tetragonal CoCuTi (space group P4/nmm) was studied in PBEsol, where its density of states within about 0.4 eV of the Fermi energy equals 0.793 states/eV per atom, its spin polarisation of the electronic states near the Fermi level equals -28.24 % and its largest atomic spin magnetic moment equals 0.604 Bohr magnetons.

Within r2SCAN+rVV10, hexagonal GeMn₃Ta₂ (space group P6₃/mmc) is found to have a density of states within about 0.4 eV of the Fermi energy of 0.755 states/eV per atom, a spin polarisation of the electronic states near the Fermi level of 20.56 % and a largest atomic spin magnetic moment of 1.761 Bohr magnetons.

Within optB86b-vdW, the neutral Ta self-interstitial in trigonal Mo₃P₇Ta₂W₂ (space group P3m1) (56-atom host supercell) is found to have a density of states within about 0.4 eV of the Fermi energy of 0.412 states/eV per atom.

Within HSE06, an As-on-Ge substitution (site 2 of 2) in orthorhombic Ge₃Mo₁₂Pt (space group Pmmm) (1 out of 6) (remark: doubtful: the cell isn't fully relaxed) is found to have a density of states within about 0.4 eV of the Fermi energy of 0.409 states/eV per atom.

Within HSE06, Fe5Ag2Pt2Ni (space group Pmm2) is found to have a density of states within about 0.4 eV of the Fermi energy of 0.372 states/eV per atom, a spin polarisation of the electronic states near the Fermi level of -49.42 % and a largest atomic spin magnetic moment of 3.365 Bohr magnetons.

A Si-on-Ga substitution in tetragonal GaRh₉W₂ (space group P4/mmm) (1 out of 4) was studied in BEEF-vdW, where its density of states within about 0.4 eV of the Fermi energy equals 0.682 states/eV per atom.

MgSc3Ru2 (space group P4/mmm) was studied in r2SCAN, where its density of states within about 0.4 eV of the Fermi energy equals 0.542 states/eV per atom.

Within v2-sregTM, Cu substituting for Ni (site 1 of 3) in CoNi7 (space group P-6m2) (1 in 21) is found to have a density of states within about 0.4 eV of the Fermi energy of 1.353 states/eV per atom, a spin polarisation of the electronic states near the Fermi level of -73.15 %, a net spin magnetisation per cell of 18.38 Bohr magnetons and a largest atomic spin magnetic moment of 1.860 Bohr magnetons.